Computed values

| formula | symmetry | case | functional | remark | result |
|---|---|---|---|---|---|
| Mg3Ru3Ga2B | P31m | Pb substituting for Mg, 1 in 9 | GGA-PBEsol | - | mean density of states in a window of roughly ±0.4 eV centred on E$_{F}$ 0.445 states/eV per atom |
| LiBaSb | P6$_{3}$/mmc, #194 | point defect Na$_{\mathrm{Li}}$, 1 in every 8 substituted | r²SCAN | - | a 4.970 Å; lattice constant c 9.140 Å; average of the 3 shortest interatomic distances from the doping site 2.970 Å; volumetric strain based on volume per atom 1.367 % |
| SnHfNb$_{2}$S$_{8}$ | P2/m, #10 | - | MS-B86bl | - | mean density of states in a window of roughly ±0.4 eV centred on E$_{F}$ 0.415 states/eV per atom |
| WMoCr(100) slab | P4/nmm, #129 | 9.1 Å thin film | HSE12s+SOC | - | mean density of states in a window of roughly ±0.2 eV centred on E$_{F}$ 0.543 states/eV per atom |
| RuFeIrSi(110) slab | F$\bar{4}$3m, #216 | 8.3 Å thin film | PET-OMat-S (machine-learned potential) | - | surface formation energy 1.7 J m⁻² |
| AgPb$_{2}$ClBr$_{4}$ | C2/m, #12 | - | GGA-PBEsol | - | shortest interatomic distance 2.762 Å |
| SnGe3Si10 | R3m | - | HSE | - | mean density of states in a window of roughly ±0.4 eV centred on E$_{F}$ 0.047 states/eV per atom |
| Cr$_{2}$As(100) slab | P4/nmm, #129 | 10.5 Å thin film | r²SCAN | - | E$_{vac}$ − E$_{F}$ 4.1 eV |
| Na2ZrCl6 | R-3 | sheet, 1 layer | HSE06+D3(BJ) | - | IP 9.2 eV |
| Cs$_{3}$LaI$_{6}$ | P4$_{2}$/m, #84 | point defect Y$_{\mathrm{La}}$, 1 in every 4 substituted | PBE0 | - | calculated largest eigenvalue gap in the neighborhood of the Fermi level 4.982 eV; calculated occupied-unoccupied gap 4.982 eV |
| Mg$_{2}$Cd$_{4}$SSe$_{5}$ | Pm, #6 | point defect V$_{\mathrm{Se}}^{0}$ (site 5 of 5), relative to the pure elements, supercell of 48 atoms | HSE | - | defect formation enthalpy ΔH$_{f}$ 3.8 eV |
| La$_{3}$Fe$_{2}$B$_{2}$N$_{3}$(100) slab | I4/mmm, #139 | 3.6 Å thin film | PET-OMat-S (machine-learned potential) | - | surface formation energy 1.2 J m⁻² |
| Mg$_{3}$Y$_{3}$PdCu$_{2}$ | P$\bar{6}$2m, #189 | - | GGA-PBEsol | - | calculated VBM–CBM gap 0.0 eV |
| scheelite-type ScVO$_{4}$(101) slab | - | 8.8 Å thin film | GGA-PBEsol | - | electron affinity (EA) 3.9 eV |
| KNa$_{2}$YI$_{6}$ | R3, #146 | point defect V$_{\mathrm{Na}}^{0}$ (site 2 of 2), supercell size: 30 atoms | GGA-PBEsol | - | total magnetic moment per cell 0.996 Bohr magnetons; highest spin magnetic moment among all atomic sites 0.067 Bohr magnetons |
| sudovikovite (PtSe$_{2}$) | - | point defect Sb$_{\mathrm{Pt}}$, 1 in every 9 substituted | r2SCAN+D3(BJ) | - | a 3.729 Å; lattice constant c 5.421 Å; average of the 6 shortest interatomic distances from the doping site 2.680 Å; volumetric strain based on volume per atom 3.527 % |
| In$_{3}$Al$_{2}$P$_{4}$As(010) slab | Imm2, #44 | 8.1 Å thin film | PET-OMat-S (machine-learned potential) | - | surface formation energy 0.7 J m⁻² |
| Sc$_{4}$BiTe$_{2}$S | Pmmm, #47 | - | r²SCAN | - | average distance from Te to its 6 nearest neighbors 2.890 Å |
| Cs$_{3}$NaTe$_{4}$(010) slab | Immm, #71 | 6.5 Å thin film | MACE-MPA-0 (machine-learned potential) | - | surface formation energy 0.2 J m⁻² |
| Ti4CuBi2 | I4/mcm | - | PET-MAD-S 1.6 (machine-learned potential) | - | bulk elastic modulus 87 GPa |
| Mg$_{3}$Pd(11$\bar{2}$0) slab | P6$_{3}$/mmc, #194 | 4.6 Å thin film | r²SCAN | - | calculated VBM–CBM gap 0.0 eV |
| BaSr$_{3}$Si$_{8}$ | P$\bar{3}$m1, #164 | - | PET-MAD-S 1.6 (machine-learned potential) | - | θ$_{D}$^el 340.9 K |
| TaRh$_{2}$Al(100) slab | I4/mmm, #139 | 10.1 Å thin film | GGA-PBEsol | - | surface formation energy 2.5 J m⁻² |
| SrAuIn | Pnma | (100) surface, 11.5 Å film | r²SCAN | - | mean density of states in a window of roughly ±0.2 eV centred on E$_{F}$ 0.624 states/eV per atom |
| BaCa$_{2}$LaAg$_{4}$ | R$\bar{3}$m, #166 | point defect La$_{\mathrm{Ag}}^{0}$ (next to 6 Ag, 3 Ba, 4 Ca and 1 La), relative to the pure elements, supercell of 32 atoms | r²SCAN | - | defect formation enthalpy ΔH$_{f}$ 1.6 eV |
| Ge3Si4 | R-3m | neutral Si vacancy (site 4 of 4), 42-atom cell, Si-rich | r²SCAN | doubtful | defect formation enthalpy ΔH$_{f}$ 3.2 eV |
| TaNbW$_{2}$S$_{8}$ | P$\bar{6}$m2, #187 | point defect Cl$_{\mathrm{S}}$ (site 2 of 4), 1 in every 24 substituted | optB88-vdW | - | mean density of states in a window of roughly ±0.4 eV centred on E$_{F}$ 0.434 states/eV per atom |
| AuSn3 | C2 | neutral Sn vacancy (14-fold site), 32-atom cell | HSE | - | mean density of states in a window of roughly ±0.4 eV centred on E$_{F}$ 0.371 states/eV per atom |
| BaCaPtAl | R3m, #160 | point defect K$_{\mathrm{Ba}}$, 1 in every 7 substituted | AM05 | doubtful: it includes the strain energy of another functional's geometry | substitution energy 0.7 eV |
| TiIrZnGa(110) slab | F$\bar{4}$3m, #216 | 12.9 Å thin film | r²SCAN | - | surface formation energy 1.6 J m⁻² |
| Y$_{3}$FeAg(010) slab | P2$_{1}$/m, #11 | 3.8 Å thin film | r²SCAN | - | average nearest-neighbor distance 2.555 Å; vertical distance between the film's topmost and bottommost nuclei 2.503 Å; shortest interatomic distance 2.096 Å |
| VRh$_{2}$Ga(100) slab | I4/mmm, #139 | 5.9 Å thin film | MACE-MPA-0 (machine-learned potential) | - | surface formation energy 1.9 J m⁻² |